## hexagonal RuAg3 (P-6m2, #187)
SevenNet-0 (machine-learned potential) results
Hill-averaged shear modulus GH: 16.19 GPa
VRH-averaged elastic modulus E: 46.15 GPa
stiffness matrix element C11: 158.0 GPa
stiffness matrix element C12: 106.9 GPa
stiffness matrix element C13: 75.43 GPa
stiffness matrix element C33: 121.1 GPa

## tetragonal MgNi (P4/mmm, #123)
r2SCAN+SOC results
density of electronic states g(E) within roughly 0.2 eV on either side of the Fermi level: 0.374 states/eV per atom

## hexagonal NiIr5 (P-6m2, #187)
GGA-PBEsol results
volume per atom: 13.6 Å^3/atom

## Pt3Pd3Ge2Si (P-6)
r²SCAN results
formation energy from the elements: -0.57 eV atom⁻¹